Relaxed structures from a DFT study of interstitial H near the interface of Hf0.5Zr0.5O2/SiO2 on Si(001)

They can include metastable forms and reference structures, such as a clean host or a free molecule. Learned potentials proposed many of the starting structures, and made any amorphous part.

A periodic cell (H5Hf17O130Si122Zr16, charge -1), relaxed in HSE06:
290
Lattice="10.8885 0 0 0 10.8885 0 1.0861 -0.355 38.0228" pbc="T T T"
O 2.867 2.723 0.196
O 8.33 8.116 0.248
Si 4.04 3.852 0.304
Si 9.472 9.269 0.272
Si 1.603 1.726 0.435
Si 2.016 7.058 0.38
Si 7.209 6.975 0.513
Si 4.119 9.397 0.452
Si 7.515 1.797 0.584
Si 9.185 3.572 0.638
Si 2.836 0.055 1.644
Si 0.253 8.149 1.554
Si 8.492 0.017 1.726
Si 5.682 2.781 1.674
Si 3.032 5.464 1.728
Si 8.313 5.384 1.817
Si 5.644 8.193 1.768
Si 0.11 2.756 1.873
Si 4.282 1.379 2.998
Si 9.796 6.794 3.009
Si 1.537 9.527 3.017
Si 1.57 4.157 3.082
Si 4.348 6.798 3.143
Si 7.047 9.572 3.065
Si 9.79 1.288 3.209
Si 6.934 4.101 3.178
Si 5.64 0.024 4.4
Si 2.937 2.739 4.392
Si 2.92 8.184 4.401
Si 8.415 8.163 4.383
Si 8.358 2.702 4.454
Si 0.222 5.486 4.452
Si 0.263 10.831 4.51
Si 5.65 5.463 4.551
Si 1.615 1.368 5.801
Si 6.991 1.358 5.798
Si 4.259 4.077 5.82
Si 9.743 4.086 5.787
Si 1.576 6.839 5.796
Si 7.068 6.832 5.817
Si 4.295 9.538 5.777
Si 9.744 9.491 5.813
Si 8.37 -0.01 7.129
Si 0.222 2.722 7.145
Si 2.96 0.013 7.172
Si 5.645 2.724 7.153
Si 8.402 5.443 7.175
Si 2.917 5.466 7.15
Si 0.214 8.151 7.178
Si 5.671 8.185 7.15
Si 4.323 1.373 8.539
Si 9.726 1.353 8.489
Si 1.569 4.107 8.507
Si 7.01 4.075 8.511
Si 4.304 6.802 8.505
Si 1.581 9.521 8.511
Si 7.036 9.539 8.52
Si 9.753 6.798 8.552
Si 11.066 -0.03 9.84
Si 5.702 0.017 9.884
Si 8.358 2.698 9.865
Si 2.963 2.776 9.853
Si 5.657 5.437 9.872
Si 11.106 5.432 9.901
Si 2.962 8.174 9.869
Si 8.376 8.167 9.892
Si 1.571 1.368 11.088
Si 9.694 4.07 11.214
Si 1.596 6.812 11.229
Si 6.997 6.804 11.236
Si 4.362 9.527 11.214
Si 7.037 1.35 11.302
Si 4.327 4.098 11.286
Si 9.718 9.527 11.278
Si 2.973 0.074 12.419
Si 11.071 2.64 12.451
Si 8.343 5.445 12.589
Si 2.978 5.511 12.618
Si 5.69 8.172 12.645
Si 11.121 8.163 12.59
Si 8.341 -0.051 12.707
Si 5.687 2.721 12.672
Si 1.547 4.03 13.718
Si 1.678 9.594 13.767
Si 4.289 1.301 13.942
Si 9.795 1.306 13.946
Si 9.743 6.799 13.935
Si 7.018 4.109 14.051
Si 4.265 6.916 14.065
Si 7.019 9.464 14.164
Si 2.639 2.511 15.084
Si 10.947 5.165 15.074
Si 0.571 0.169 15.19
Si 8.732 2.946 15.208
Si 3.293 8.772 15.243
Si 5.113 10.39 15.242
Si 5.857 5.761 15.336
Si 8.263 7.83 15.473
O 1.573 1.387 15.588
O 9.851 4.067 15.656
O 7.074 6.758 15.759
H 0.852 5.788 16.152
O 3.057 3.307 16.428
O 8.197 2.171 16.537
H 5.394 -0.065 16.639
O 11.24 10.257 16.599
O 5.11 5.431 16.74
O 2.522 8.673 16.712
O 8.948 8.079 16.943
Si 1.32 9.374 17.585
O 6.503 3.587 17.838
Si 7.863 2.727 18.029
Si 2.602 3.361 17.987
O 10.077 5.904 17.968
O 1.083 3.968 18.092
Si 5.33 4.656 18.14
Si 9.82 7.489 18.2
O 11.252 8.24 18.222
O 9.235 3.479 18.497
O 2.678 1.882 18.595
O 3.849 4.194 18.636
Si 10.518 4.494 18.663
O 2.002 10.26 18.746
O 7.385 1.553 18.999
O 5.966 5.565 19.309
Si 2.129 0.754 19.611
O 9.025 7.698 19.614
O 6.681 10.057 19.927
O 0.639 1.246 20.016
O 9.18 0.26 20.24
Si 7.569 0.51 20.218
O 10.73 4.76 20.224
Si 6.401 5.216 20.839
O 3.027 0.605 20.924
Si 10.342 1.013 21.06
O 7.846 4.579 21.119
Si 9.247 7.98 21.209
Hf 6.032 8.808 21.303
O 5.298 4.205 21.472
O 6.386 6.698 21.512
O 10.462 8.91 21.479
O 7.24 1.087 21.671
O 3.281 5.803 21.657
O 9.975 2.412 21.853
Zr 9.759 4.462 21.868
O 4.166 8.266 21.916
O 7.913 8.589 22.011
O 2.887 3.179 22.116
O 9.367 6.601 22.106
Si 3.889 4.41 22.211
O 1.57 7.696 22.181
O 10.77 0.213 22.4
Si 3.039 7.208 22.396
O 5.511 10.22 22.606
Hf 3.178 1.163 22.867
Zr 0.697 9.242 23.115
O 11.297 4.748 23.215
O 2.555 10.011 23.264
Zr 7.605 6.66 23.361
O 5.113 1.922 23.472
Hf 6.686 0.802 23.564
O 1.429 1.846 23.573
O 3.842 4.676 23.858
O 6.47 5.057 23.868
Hf 10.389 1.549 23.989
O 8.396 2.039 24.036
O 8.856 4.896 23.979
O 3.35 7.242 24.071
O 5.886 7.631 24.072
Zr 4.425 9.227 24.11
H 3.333 2.535 24.203
Hf 1.883 3.741 24.301
O 11.472 7.847 24.684
Zr 10.454 6.026 24.768
O 8.725 7.476 24.825
O 10.626 10.654 24.826
O 3.694 0.372 25.013
Hf 5.026 5.969 25.013
O 6.194 10.16 24.962
Zr 7.473 3.637 25.054
O 11.005 3.039 25.354
O 1.392 5.506 25.508
O 6.566 1.689 25.579
Zr 4.495 2.259 25.606
O 5.559 4.057 25.966
O 3.674 8.825 26.035
O 2.652 3.065 26.136
Hf 2.141 7.351 26.05
O 6.69 6.312 26.372
O 3.77 6.098 26.574
O 8.575 9.792 26.582
O 9.788 6.033 26.654
Zr 6.76 -0.205 26.813
Hf 8.287 7.621 26.818
Hf 10.496 10.444 26.845
O 1.426 0.785 26.935
O 1.246 9.135 26.925
Zr 3.013 10.526 26.922
O 7.951 3.78 26.961
O 9.901 1.467 27.161
Hf 0.906 2.729 27.266
O 4.662 0.917 27.35
O 6.499 8.828 27.631
Zr 6.471 4.972 27.93
O 1.881 6.905 28.106
O 9.951 7.968 28.082
O 7.219 1.175 28.256
O 10.335 3.946 28.283
Hf 8.823 2.537 28.437
O 4.864 3.731 28.526
O 2.148 3.859 28.484
Zr 3.339 5.507 28.559
O 8.013 6.202 28.596
Hf 9.944 5.902 28.785
O 5.193 6.446 28.92
O 2.761 9.733 28.908
Zr 11.71 8.544 29.032
O 10.601 10.349 28.955
Zr 5.548 1.935 29.225
O 0.913 1.888 29.46
O 7.252 3.502 29.475
Hf 5.759 8.368 29.454
O 5.358 10.487 29.69
O 3.706 1.53 29.969
O 11.042 6.979 30.191
O 9.227 1.902 30.334
Hf 2.345 3.002 30.308
O 2.941 5.148 30.484
O 7.365 8.254 30.461
Zr 10.864 0.518 30.647
Hf 3.565 10.379 30.566
O 9.521 4.679 30.86
O 4.397 8.507 30.98
O 0.942 9.392 30.961
O 5.821 2.532 31.328
Zr 7.892 3.275 31.456
O 1.958 0.89 31.702
O 1.048 3.737 31.742
Si 7.71 8.462 32.017
Si 10.566 4.536 32.064
O 3.488 3.404 32.179
O 7.075 4.969 32.189
Hf 11.163 7.902 32.201
O 9.175 7.922 32.282
O 9.873 0.14 32.372
O 2.393 7.253 32.359
O 7.453 10.006 32.403
Zr 2.507 5.224 32.543
Si 4.823 2.629 32.608
O 7.811 1.76 32.728
O 11.22 5.859 32.706
O 3.224 9.877 32.788
O 6.524 7.641 32.86
Si 8.402 0.294 33.009
O 4.263 1.159 33.021
Hf 4.065 7.997 33.027
Si 2.757 0.509 33.08
O 4.751 6.004 33.065
O 9.81 3.625 33.206
Si 6.394 5.993 33.195
O 5.429 3.344 33.951
O 11.194 8.733 34.02
O 1.937 0.809 34.41
O 2.445 5.261 34.513
O 8.26 0.107 34.636
O 7.207 5.882 34.611
Si 10.01 3.466 34.847
O 3.433 7.678 34.91
O 11.529 2.906 35.218
O 8.822 2.529 35.38
O 9.644 4.929 35.423
O 9.28 7.482 35.363
Si 1.971 1.965 35.548
O 3.497 2.556 35.463
Si 5.119 2.819 35.47
Si 2.469 6.515 35.525
Si 10.771 8.163 35.451
O 6.219 1.609 35.627
Si 8.499 6.083 35.579
Si 7.827 1.275 35.655
O 11.853 7.032 35.849
O 5.442 3.812 36.731
O 10.805 9.241 36.707
O 1.889 1.263 37.013
O 2.899 5.936 36.991
O 7.869 6.026 37.08
O 8.161 0.808 37.161
H 10.758 3.643 37.337
H 5.855 9.618 37.27
O 4.119 7.915 38.01

A periodic cell (H5Hf17O130Si122Zr16, charge -1), relaxed in HSE06:
290
Lattice="10.8885 0 0 0 10.8885 0 1.0861 -0.355 38.0228" pbc="T T T"
O 2.851 2.709 0.194
O 8.311 8.101 0.247
Si 4.028 3.834 0.301
Si 9.462 9.245 0.271
Si 1.592 1.708 0.436
Si 2.003 7.032 0.366
Si 4.1 9.376 0.435
Si 7.2 6.95 0.515
Si 7.506 1.781 0.574
Si 9.174 3.56 0.627
Si 0.244 8.129 1.547
Si 2.827 0.038 1.635
Si 8.484 0.004 1.718
Si 5.673 2.767 1.665
Si 3.024 5.452 1.722
Si 8.307 5.369 1.819
Si 5.629 8.18 1.754
Si 0.098 2.747 1.865
Si 4.27 1.37 2.989
Si 9.785 6.785 3.007
Si 1.524 9.517 3.008
Si 1.556 4.151 3.074
Si 4.335 6.792 3.136
Si 7.031 9.564 3.051
Si 9.776 1.282 3.202
Si 6.92 4.091 3.172
Si 5.629 0.02 4.39
Si 2.925 2.736 4.38
Si 8.346 2.698 4.448
Si 0.213 5.482 4.447
Si 2.909 8.182 4.394
Si 8.402 8.161 4.373
Si 5.639 5.461 4.542
Si 0.253 10.828 4.5
Si 1.602 1.371 5.79
Si 6.976 1.359 5.79
Si 4.243 4.079 5.809
Si 9.729 4.088 5.779
Si 1.564 6.842 5.789
Si 7.054 6.834 5.808
Si 4.282 9.54 5.768
Si 9.729 9.495 5.801
Si 8.359 -0.003 7.119
Si 0.211 2.729 7.135
Si 5.631 2.73 7.141
Si 2.907 5.474 7.141
Si 5.66 8.192 7.141
Si 2.949 0.021 7.16
Si 8.39 5.45 7.165
Si 11.09 8.159 7.167
Si 4.308 1.384 8.529
Si 9.711 1.367 8.48
Si 1.556 4.12 8.495
Si 6.991 4.087 8.497
Si 4.29 6.816 8.496
Si 9.739 6.811 8.541
Si 1.565 9.535 8.498
Si 7.024 9.55 8.509
Si 11.052 -0.015 9.829
Si 2.95 2.794 9.84
Si 5.692 0.033 9.871
Si 8.341 2.717 9.851
Si 5.646 5.454 9.862
Si 11.095 5.451 9.889
Si 2.948 8.194 9.857
Si 8.364 8.182 9.883
Si 1.553 1.391 11.072
Si 9.67 4.101 11.196
Si 1.581 6.838 11.216
Si 6.983 6.824 11.229
Si 4.352 9.548 11.202
Si 7.023 1.371 11.29
Si 4.313 4.118 11.274
Si 9.702 9.547 11.269
Si 2.967 0.106 12.398
Si 11.042 2.666 12.423
Si 2.966 5.54 12.6
Si 8.335 5.478 12.588
Si 5.68 8.195 12.636
Si 11.106 8.187 12.582
Si 8.326 -0.027 12.697
Si 5.678 2.748 12.659
Si 1.509 4.07 13.675
Si 1.671 9.626 13.737
Si 4.274 1.339 13.928
Si 9.774 1.34 13.931
Si 9.722 6.843 13.945
Si 7.011 4.135 14.041
Si 4.257 6.935 14.055
Si 7.002 9.494 14.159
Si 2.611 2.567 15.036
Si 0.565 0.211 15.15
Si 10.926 5.197 15.062
Si 8.716 2.972 15.213
Si 3.284 8.8 15.212
Si 5.094 10.425 15.226
Si 5.856 5.784 15.328
Si 8.244 7.878 15.498
O 1.564 1.432 15.557
O 9.834 4.097 15.651
O 7.065 6.788 15.76
H 0.826 5.818 16.145
O 3.001 3.441 16.343
O 8.182 2.203 16.547
O 11.221 10.285 16.548
H 5.371 -0.038 16.627
O 5.124 5.423 16.728
O 2.507 8.696 16.674
O 8.897 8.149 16.982
Si 1.305 9.408 17.532
Si 2.548 3.461 17.901
O 6.462 3.554 17.883
Si 7.859 2.747 18.047
O 1.047 4.092 18.05
O 10.005 5.989 18.01
Si 5.313 4.661 18.138
Si 9.794 7.58 18.237
O 11.247 8.287 18.193
O 2.555 1.945 18.406
O 9.215 3.545 18.48
O 3.814 4.216 18.603
Si 10.483 4.571 18.658
O 1.976 10.313 18.68
O 7.473 1.561 19.041
O 5.945 5.584 19.295
Si 2.062 0.845 19.468
O 9.095 7.865 19.686
O 11.447 1.292 19.904
O 6.65 10.132 20.045
O 10.721 4.79 20.222
Si 7.528 0.587 20.332
O 9.127 0.288 20.489
O 3.035 0.81 20.731
Si 6.393 5.264 20.826
Si 10.393 1.068 21.089
O 7.83 4.591 21.079
Si 9.242 8.079 21.306
Hf 5.98 8.878 21.415
O 5.281 4.252 21.465
O 6.398 6.738 21.497
O 4.118 8.274 21.639
O 7.069 1.242 21.721
O 3.232 5.851 21.652
O 10.397 9.02 21.757
O 10.021 2.461 21.902
Zr 9.721 4.53 21.855
O 9.339 6.636 22.096
O 7.885 8.63 22.093
O 2.846 3.283 22.157
Si 3.887 4.492 22.209
O 1.578 7.801 22.226
Si 3.054 7.298 22.327
O 11.067 0.36 22.377
Hf 3.192 1.222 22.665
O 5.376 10.307 22.693
O 2.698 10.19 23.061
O 11.282 4.799 23.197
Zr 0.814 9.346 23.236
Zr 7.584 6.738 23.366
Hf 6.533 0.897 23.62
O 4.863 1.979 23.636
O 1.627 1.912 23.728
O 6.465 5.12 23.846
O 3.837 4.731 23.853
Hf 10.465 1.638 23.965
O 8.851 4.893 23.958
O 3.392 7.324 24.02
O 5.869 7.714 24.027
O 8.407 2.024 24.065
Hf 1.898 3.898 24.23
Zr 4.297 9.374 24.314
O 11.361 7.83 24.696
O 10.683 -0.153 24.809
Zr 10.419 6.026 24.812
O 8.699 7.442 24.88
Zr 7.486 3.665 25.019
Hf 5.038 6.044 25.004
H 2.289 9.249 24.97
O 6.257 10.195 24.978
O 3.762 0.317 25.275
O 11.029 3.12 25.323
O 1.408 5.559 25.478
O 6.539 1.734 25.613
O 2.727 3.04 25.947
O 5.588 4.106 25.902
Hf 2.154 7.469 25.933
Zr 4.585 2.267 26.078
O 3.952 8.691 26.331
O 6.67 6.304 26.39
O 3.718 6.04 26.523
O 8.651 9.74 26.591
O 9.784 6.002 26.704
Hf 10.53 10.49 26.837
Zr 6.807 10.587 26.838
O 7.972 3.745 26.943
Hf 8.297 7.574 26.871
O 1.492 0.795 26.98
O 1.209 9.118 27.003
Zr 3.018 10.383 26.997
O 9.961 1.513 27.125
Hf 0.941 2.719 27.196
O 4.8 0.694 27.501
O 6.599 8.761 27.709
Zr 6.446 4.867 27.865
O 5.003 3.263 28.142
O 1.849 6.936 28.082
O 9.887 7.891 28.211
O 7.353 1.069 28.256
O 10.394 3.923 28.29
Hf 8.863 2.525 28.442
O 2.278 3.764 28.384
Zr 3.213 5.569 28.478
O 7.967 6.09 28.607
Hf 9.908 5.847 28.849
O 5.14 6.296 28.897
O 10.579 10.349 28.945
O 2.725 9.682 29.018
Zr 11.645 8.515 29.074
Zr 5.663 1.72 29.287
O 0.919 1.872 29.476
O 7.24 3.422 29.478
Hf 5.752 8.228 29.463
O 5.432 10.396 29.785
O 3.749 1.463 29.986
O 11.074 6.893 30.227
O 9.236 1.887 30.347
Hf 2.383 2.946 30.271
O 2.941 5.059 30.428
O 7.325 8.101 30.509
Hf 3.612 10.328 30.614
Zr 10.866 0.494 30.659
O 9.516 4.642 30.853
O 4.402 8.412 30.984
O 11.708 9.347 30.996
O 5.82 2.499 31.343
Zr 7.887 3.234 31.465
O 1.971 0.815 31.706
O 1.055 3.685 31.704
Si 10.574 4.472 32.048
Si 7.693 8.387 32.047
O 3.479 3.346 32.176
O 7.084 4.937 32.197
Hf 11.14 7.83 32.223
O 9.153 7.836 32.315
O 9.872 0.135 32.391
O 2.386 7.197 32.351
O 7.47 9.948 32.377
Zr 2.5 5.168 32.514
Si 4.816 2.583 32.616
O 7.783 1.707 32.723
O 11.219 5.782 32.721
O 3.242 9.82 32.796
O 6.504 7.6 32.92
Si 8.393 0.249 33.007
O 4.265 1.107 33.03
Hf 4.063 7.928 33.034
Si 2.76 0.452 33.09
O 4.744 5.939 33.056
O 9.807 3.556 33.181
Si 6.385 5.938 33.214
O 5.417 3.306 33.954
O 11.185 8.684 34.03
O 1.939 0.751 34.419
O 2.441 5.206 34.491
O 8.224 0.054 34.632
O 7.191 5.817 34.632
Si 10.001 3.41 34.826
O 3.421 7.619 34.91
O 11.519 2.853 35.204
O 8.812 2.476 35.358
O 9.635 4.873 35.401
O 9.27 7.429 35.37
Si 1.963 1.919 35.546
O 3.485 2.515 35.461
Si 5.106 2.784 35.473
Si 2.455 6.452 35.514
Si 10.763 8.11 35.457
Si 7.81 1.231 35.649
O 6.203 1.573 35.633
Si 8.493 6.027 35.582
O 11.84 6.97 35.844
O 5.428 3.786 36.726
O 10.803 9.196 36.704
O 1.877 1.23 37.016
O 2.89 5.889 36.986
O 7.877 5.972 37.089
O 8.152 0.778 37.157
H 10.745 3.637 37.326
H 5.834 9.597 37.251
O 4.1 7.893 37.99

A periodic cell (H4Hf17O130Si122Zr16), relaxed in r2SCAN:
289
Lattice="10.8885 0 0 0 10.8885 0 1.0861 -0.355 38.0228" pbc="T T T"
O 2.857 2.73 0.152
O 8.32 8.113 0.212
Si 4.03 3.861 0.303
Si 9.461 9.271 0.279
Si 1.597 1.729 0.424
Si 2.005 7.044 0.394
Si 4.107 9.38 0.41
Si 7.208 6.967 0.512
Si 7.514 1.799 0.575
Si 9.188 3.577 0.602
Si 0.246 8.15 1.548
Si 2.836 0.048 1.607
Si 8.487 0.024 1.721
Si 5.679 2.785 1.654
Si 3.032 5.464 1.737
Si 5.636 8.196 1.742
Si 8.32 5.382 1.801
Si 0.106 2.765 1.854
Si 4.277 1.377 2.969
Si 9.792 6.794 2.998
Si 1.539 9.533 2.994
Si 7.037 9.574 3.045
Si 1.562 4.157 3.073
Si 4.35 6.807 3.132
Si 9.79 1.297 3.194
Si 6.934 4.104 3.158
Si 5.633 0.029 4.377
Si 2.934 2.736 4.369
Si 8.355 2.707 4.436
Si 0.22 5.491 4.439
Si 2.918 8.193 4.381
Si 8.409 8.167 4.362
Si 5.654 5.468 4.53
Si 0.266 10.838 4.486
Si 1.613 1.372 5.78
Si 6.986 1.364 5.772
Si 4.257 4.08 5.79
Si 9.738 4.093 5.768
Si 1.575 6.848 5.774
Si 7.065 6.838 5.797
Si 4.29 9.545 5.755
Si 9.742 9.5 5.782
Si 2.957 0.018 7.149
Si 8.369 -0.001 7.097
Si 0.22 2.729 7.118
Si 5.641 2.729 7.125
Si 2.918 5.474 7.119
Si 5.667 8.192 7.125
Si 8.399 5.451 7.153
Si 0.211 8.161 7.15
Si 4.32 1.378 8.51
Si 9.721 1.363 8.459
Si 1.568 4.118 8.471
Si 7.002 4.084 8.482
Si 4.3 6.81 8.477
Si 9.751 6.81 8.522
Si 1.576 9.528 8.486
Si 7.036 9.549 8.483
Si 5.701 0.019 9.848
Si 11.062 -0.02 9.809
Si 8.349 2.708 9.832
Si 2.962 2.791 9.813
Si 5.654 5.449 9.845
Si 2.956 8.178 9.842
Si 11.107 5.445 9.863
Si 8.372 8.18 9.857
Si 1.569 1.387 11.042
Si 9.686 4.092 11.166
Si 1.591 6.816 11.202
Si 6.994 6.822 11.202
Si 4.367 9.527 11.18
Si 9.71 9.538 11.242
Si 7.027 1.358 11.263
Si 4.32 4.109 11.253
Si 2.986 0.097 12.359
Si 11.062 2.663 12.393
Si 8.349 5.473 12.547
Si 5.68 2.732 12.632
Si 2.971 5.512 12.594
Si 5.683 8.167 12.627
Si 11.112 8.173 12.551
Si 8.329 -0.041 12.665
Si 1.526 4.036 13.683
Si 1.688 9.612 13.683
Si 4.282 1.318 13.906
Si 9.78 1.337 13.877
Si 9.735 6.823 13.917
Si 7.02 4.131 13.987
Si 4.259 6.896 14.058
Si 7.008 9.485 14.133
Si 2.611 2.505 15.038
Si 10.945 5.187 15.045
Si 0.549 0.182 15.076
Si 8.729 2.984 15.14
Si 3.296 8.79 15.168
Si 5.105 10.41 15.21
Si 5.86 5.73 15.325
Si 8.23 7.848 15.441
O 1.56 1.369 15.585
O 9.854 4.083 15.642
O 7.049 6.766 15.745
H 0.855 5.817 16.119
O 3.048 3.342 16.364
O 11.121 10.18 16.421
O 8.138 2.226 16.458
H 5.365 -0.055 16.616
O 2.507 8.704 16.633
O 5.205 5.304 16.753
O 8.878 8.097 16.939
Si 1.225 9.343 17.413
Si 2.559 3.4 17.904
O 9.988 5.876 17.909
Si 7.895 2.671 17.991
O 6.456 3.414 18.044
O 1.063 4.049 18.018
Si 9.801 7.465 18.122
O 11.256 8.153 18.075
Si 5.331 4.569 18.18
O 2.493 1.906 18.475
O 9.232 3.468 18.462
O 3.817 4.149 18.632
Si 10.49 4.497 18.607
O 1.748 10.298 18.591
O 7.705 1.367 18.891
O 5.929 5.518 19.348
Si 1.828 0.79 19.409
O 9.147 7.69 19.603
O 11.23 1.328 19.863
O 6.653 10.153 20.009
O 10.719 4.733 20.184
Si 7.5 0.624 20.295
O 2.701 0.583 20.73
O 9.011 0.289 20.837
Si 6.362 5.23 20.889
Si 10.352 1.09 21.191
O 7.848 4.67 21.166
Si 9.387 7.972 21.183
Hf 6.113 8.803 21.314
O 6.868 1.502 21.491
O 10.473 9.062 21.508
O 5.295 4.18 21.558
O 6.27 6.712 21.553
O 3.422 5.948 21.786
Zr 9.769 4.559 21.863
O 8.004 8.436 21.911
O 9.992 2.459 22.069
O 9.572 6.647 22.149
O 4.22 8.549 22.069
O 1.665 7.839 22.195
O 2.883 3.254 22.302
Si 3.923 4.494 22.331
O 11.252 0.426 22.384
Si 3.138 7.38 22.496
Hf 2.694 1.077 22.619
O 6.298 9.948 22.85
O 4.553 0.697 23.053
O 11.328 4.843 23.225
Zr 11.546 9.267 23.186
Hf 6.557 1.009 23.383
Zr 7.628 6.803 23.379
O 2.48 10.094 23.525
O 6.405 5.24 23.836
O 1.481 2.014 23.939
O 3.852 4.72 23.982
O 8.827 4.946 23.953
Hf 10.373 1.707 24.138
O 3.398 7.343 24.144
Zr 4.525 9.643 24.11
O 8.297 2.01 24.21
O 5.982 7.798 24.243
Hf 1.889 3.956 24.309
O 5.801 2.458 24.582
O 11.466 7.881 24.72
O 10.536 -0.162 24.798
Zr 10.436 6.035 24.839
O 8.804 7.503 24.871
Zr 7.36 3.789 24.979
Hf 5.058 6.164 25.085
O 6.152 -0.222 25.194
O 3.61 0.733 25.405
O 10.91 3.285 25.418
O 1.441 5.615 25.552
Hf 2.182 7.487 26.04
O 3.736 8.996 26.02
O 2.652 3.203 26.101
O 5.524 4.312 26.1
Zr 4.482 2.454 26.193
O 6.804 6.286 26.386
O 3.79 6.287 26.647
O 9.795 5.996 26.724
O 8.58 9.715 26.683
O 7.843 3.603 26.936
Hf 8.338 7.569 26.882
O 1.232 9.198 26.941
Hf 10.473 10.495 26.85
O 1.371 0.873 26.992
Zr 2.992 10.596 26.996
O 9.878 1.522 27.077
Zr 6.701 10.464 27.06
Hf 0.859 2.797 27.265
O 4.835 0.824 27.543
O 6.495 8.6 27.713
Zr 6.467 4.898 27.943
O 1.841 6.956 28.126
O 9.927 7.911 28.209
O 7.323 1.064 28.276
O 4.902 3.378 28.282
O 10.316 3.936 28.327
Hf 8.823 2.514 28.451
O 2.184 3.824 28.479
Zr 3.23 5.561 28.558
O 8.004 6.125 28.654
Hf 9.929 5.873 28.911
O 5.171 6.272 28.995
O 2.712 9.732 29.01
O 10.553 10.379 28.954
Zr 11.662 8.56 29.096
Zr 5.647 1.792 29.34
O 0.891 1.902 29.489
O 7.23 3.443 29.497
Hf 5.76 8.179 29.559
O 5.438 10.359 29.727
O 3.741 1.464 30.008
Hf 2.362 2.947 30.333
O 11.086 6.936 30.265
O 9.209 1.899 30.369
O 2.972 5.093 30.488
O 7.376 8.109 30.539
Hf 3.616 10.323 30.614
Zr 10.852 0.517 30.696
O 9.519 4.702 30.857
O 4.38 8.409 31.011
O 11.725 9.388 31.021
O 5.809 2.536 31.37
Zr 7.895 3.264 31.513
O 1.965 0.87 31.711
O 1.034 3.716 31.73
Si 10.558 4.52 32.071
Si 7.701 8.407 32.092
O 3.458 3.348 32.22
O 7.058 4.984 32.178
Hf 11.151 7.871 32.268
O 9.862 0.159 32.43
O 2.375 7.228 32.393
O 9.162 7.862 32.375
O 7.456 9.974 32.381
Zr 2.498 5.19 32.577
Si 4.812 2.603 32.655
O 7.756 1.725 32.752
O 11.203 5.819 32.765
O 3.218 9.841 32.789
O 6.485 7.629 32.938
Si 8.374 0.267 33.038
O 4.277 1.113 33.041
Si 2.757 0.481 33.095
O 4.72 5.962 33.086
Hf 4.042 7.958 33.099
O 9.753 3.586 33.167
Si 6.366 5.962 33.229
O 5.429 3.343 33.97
O 11.204 8.732 34.056
O 1.931 0.771 34.419
O 2.423 5.212 34.542
O 7.188 5.827 34.629
O 8.197 0.062 34.654
Si 9.975 3.431 34.827
O 3.393 7.631 34.951
O 11.5 2.875 35.164
O 8.779 2.502 35.354
O 3.471 2.558 35.439
O 9.637 4.906 35.386
O 9.255 7.467 35.356
Si 1.949 1.952 35.54
Si 5.095 2.822 35.494
Si 10.748 8.148 35.478
Si 8.491 6.056 35.584
Si 2.424 6.462 35.568
Si 7.785 1.249 35.669
O 6.177 1.594 35.651
O 11.807 6.986 35.865
O 5.426 3.84 36.725
O 10.799 9.243 36.707
O 1.861 1.265 37.006
O 2.861 5.881 37.022
O 7.872 5.988 37.084
O 8.149 0.781 37.162
H 5.839 9.589 37.216
H 10.762 3.647 37.298
O 4.11 7.886 37.968
